Calculated properties

We ran DFT (PBE) on ordered CdS₀.₅Se₀.₅ (Cm) (Cm-ordered, unlike-pair fraction 50%) and found that its cell volume per atom is 27.9 Å³ per atom.